Simulation summary

We ran binary-encounter-Bethe (BEB) theory on Hartree-Fock orbitals with an ωB97M-V threshold on gaseous Ir(NH3) (name: ammineiridium) (remark: not checked against measurements; Hartree-Fock's electronic state may differ from DFT's) and found that its total ionization cross section at an incident electron energy of 50 eV is 10.7 Å², its total ionization cross section at an incident electron energy of 70 eV is 10.9 Å², its total ionization cross section at an incident electron energy of 100 eV is 10.4 Å², its total ionization cross section at an incident electron energy of 200 eV is 8.12 Å², its total ionization cross section at an incident electron energy of 500 eV is 4.77 Å² and its total ionization cross section at an incident electron energy of 1000 eV is 2.89 Å².

We ran PBEsol on r²SCAN geometries on the single Shockley stacking fault (4,2) on (0001) in SiC [P63mc] (6H polytype, Zhdanov numbers counted towards the Si face, under 3% tensile strain along the plane's normal, counting the work against that constant stress) and found that its potential energy offset for electrons across the fault, cation-face side minus anion-face side is 0.000 eV.

When an O atom (neighbours Zn at 1.86 Å (which has 3 O), Ga at 1.94 Å (6 O), Zn at 1.97 Å (4 O); 2.3 Å from the defect) at interstitial H (charge 0; as H on metal; nearest metals Zn at 1.7 Å, Zn at 2.6 Å, Ga at 2.9 Å, Ga at 3.2 Å and Zn at 3.3 Å) in amorphous InGaZnO_x (In/Ga/Zn molar ratio 1/2/1) is calculated with LAK on r²SCAN geometries (remark: a learned potential made the glass; the structure isn't a minimum in HSE06; this form is never the stable one in HSE06), the ¹⁷O isotropic hfcc is -69.0 MHz, the principal ¹⁷O HFCC (smallest in magnitude) is -27.0 MHz, the ¹⁷O hyperfine principal value (intermediate in magnitude) is -27.0 MHz and the ¹⁷O hyperfine coupling Azz (largest-magnitude principal value) is -152 MHz.

We ran RPBE + harmonic transition-state theory on rescaled r²SCAN geometries and vibrations on Cl migration by the interstitial mechanism in Ru2Al3 [I4/mmm] (in the fastest direction, within the (001) plane) (remark: not checked against measurements; most of the impurity would be trapped at vacancies, so a measured diffusivity would be lower; reaching this path from the most stable site may cost more) and found that its log10 of the diffusion coefficient in m²/s at 100 °C is -25.9, its log10 of the diffusion coefficient in m²/s at 400 °C is -17.2, its log10 of the diffusion coefficient in m²/s at 800 °C is -13.1, its activation energy for diffusion from the Arrhenius slope at 400 °C is 1.45 eV and its base-10 logarithm of the Arrhenius prefactor for diffusion in m²/s at 400 °C is -6.3.

When MoO2Cl2 adsorbed on a full inhibitor layer of ethanol (bound by EtOH → C2H5O* + ½ H2; 4.7 per nm²), less one molecule per cell, on bare Cu(111) (1.48 nm² cell, gas at 10 Pa) is calculated with transition-state theory on optB88-vdW//r²SCAN+rVV10 (remark: not checked against measurements; a better pose may have been missed; the inhibitors move aside, over an unknown barrier; with estimated vibrations), the common logarithm of the fraction of sites occupied by the intact molecule at equilibrium at 400 °C, disregarding reactions is -3.3.

We ran optB88-vdW//rev-vdW-DF2 on the CN-covered Si-terminated (10-11) surface of hexagonal MoSi2 (supercell area of 1.07 nm²) (remark: not checked against measurements; the surface itself rearranges) and found that its Ē_f per adsorbate (θ = 0.9 nm⁻², zero of energy: CH4(g), NH3(g), H2(g)) is 1.79 eV, its Ē_f per adsorbate (θ = 3.7 nm⁻², zero of energy: CH4(g), NH3(g), H2(g)) is 2.07 eV, its Ē_f per adsorbate (θ = 5.6 nm⁻², zero of energy: CH4(g), NH3(g), H2(g)) is 2.18 eV, its Ē_f per adsorbate (θ = 7.5 nm⁻², zero of energy: CH4(g), NH3(g), H2(g)) is 2.20 eV and its Ē_f per adsorbate (θ = 8.4 nm⁻², zero of energy: CH4(g), NH3(g), H2(g)) is 2.21 eV.

We ran r²SCAN+rVV10 on Rh_4 on TiN(111) whose next N layer is fully replaced by O (most stable flat-lying geometry) (remark: its magnetic state differs between methods; an idealized termination) and found that its closest Rh···Rh contact within the cluster is 2.39 angstrom, its shortest bond length to surface O is 2.09 angstrom, its cluster charge by Bader (QTAIM) partitioning is 1.12 e, its net spin magnetization of the cluster by Hirshfeld partitioning is 6.5 Bohr magnetons and its cluster/support interaction energy with the isolated cluster kept at its adsorbed geometry (positive for attraction) is 3.48 eV.

When e + GeHBr → H + GeBr+ + 2e (dissociative ionization, gas phase) is calculated with ωB97M-V//ωB97X-D3(BJ) (remark: not checked against measurements), the thermodynamic threshold (T = 0 K) is 10.01 eV.